Hf0.5Zr0.5O2:Lu (Pca2₁, 6.25% cation-site substitution, 1.56% of O sites vacant for charge balance) (epitaxial constraint: polar phase (111), biaxial strain -2%, orientation of lowest energy for this phase, 1 SQS, Hf15Zr15Lu2O63) was studied in r²SCAN+rVV10 (remark: not checked against measurements), where its energy relative to the polar Pca21 film equals -0.7 meV per formula unit.

Within r²SCAN, antipolar orthorhombic Pbca HfO2 with a lanthanum cation fraction of 6.25% and a compensating oxygen-vacancy concentration of 1.56% of O sites (epitaxial constraint: polar phase (001), biaxial strain +1%, orientation of lowest energy for this phase, 1 SQS, Hf30La2O63) (remark: not checked against measurements) is found to have an energy relative to the polar Pca21 film of -9.4 meV per formula unit.

magnesium-doped tetragonal Hf0.5Zr0.5O2 (space group P42/nmc) with Mg on 6.25% of its cation sites and compensating vacancies on 3.12% of its O sites (epitaxial constraint: polar phase (001), biaxial strain 0%, orientation of lowest energy for this phase, 1 SQS, Hf15Zr15Mg2O62) was studied in PBEsol (remark: the same calculation in r2SCAN+rVV10 missed its lab check), where its energy relative to the polar Pca21 film equals 7.6 meV per formula unit.

barium-doped tetragonal Hf0.5Zr0.5O2 (space group P42/nmc) with Ba on 3.12% of its cation sites and compensating vacancies on 1.56% of its O sites (epitaxial constraint: polar phase (001), biaxial strain -3%, orientation of lowest energy for this phase, 1 SQS, Zr16Hf15BaO63) was studied in HSE06 on r²SCAN+rVV10 geometries (remark: the same calculation in r2SCAN+rVV10 missed its lab check; the tetragonal cell is distorted, and is tetragonal only on average), where its energy relative to the polar Pca21 film equals 9.4 meV per formula unit.